Computed values

Formula; Symmetry; System; Method; Remark; γ_surf [J m-2]; experiment
Ga2AlPAs2(100) surface; I-4m2, #119; film thickness 7.9 Å; PW91; doubtful: it includes the strain energy of another functional's geometry; 0.66; -
TiSi (titanium monosilicide); Cmmm, #65; (010) face, film thickness 12.5 Å; revPBE; doubtful: it includes the strain energy of another functional's geometry; 0.98; -
CsPbBr3 (cesium lead bromide); I4/mcm, #140; (100) face, film thickness 16.6 Å; GGA-PBE; -; 0.11; -
Ti2PtNiGe2(11-20) surface; R3m, #160; film thickness 4.1 Å; MACE-MPA-0 (machine-learned potential); -; 1.59; -
orthorhombic NiGe; Pnma; (001) surface, 8.6 Å film; GGA-PBEsol; -; 1.65; -
WMo; Pmmm; (001) surface, 6.7 Å film; GGA-PBEsol; -; 3.42; -
NbCoSn(110) surface; F-43m, #216; film thickness 4.2 Å; PET-OMat-S (machine-learned potential); -; 1.75; -
PdCrSb2(10-10) surface; P-3m1, #164; film thickness 3.5 Å; SevenNet-0 (machine-learned potential); -; 0.56; -
NaBi; P4/mmm; (110) surface, 4.8 Å film; GGA-PBEsol; -; 0.29; -
rutile tin dioxide(100) surface; P42/mnm, #136; film thickness 7.2 Å; rigid-ion Morse (force field); -; 2.19; -
Ba2LaSbO6(010) surface; C2/m, #12; film thickness 6.1 Å; rev-vdW-DF2; doubtful: it includes the strain energy of another functional's geometry; 1.34; -
Mg3F2Br4(100) surface; I4/mmm, #139; film thickness 7.7 Å; PET-MAD-S 1.6 (machine-learned potential); -; 0.13; -
CuGaSSe(11-20) surface; P3m1, #156; film thickness 3.9 Å; GGA-PBEsol; -; 0.24; -
alpha-quartz SiO2; P3121; (0001) surface, 5.5 Å film; SevenNet-l3i5 (machine-learned potential); -; 2.20; SiO2 (quartz, P3121): mean surface energy = 0.78 J/m² (powder)
Mg2HgZnTe4(11-20) surface; R3m, #160; film thickness 11.4 Å; RPBE; doubtful: it includes the strain energy of another functional's geometry; 0.20; -
Be3Cu(001) surface; C2/m, #12; film thickness 6.4 Å; PET-OMAD-S (machine-learned potential); -; 2.16; -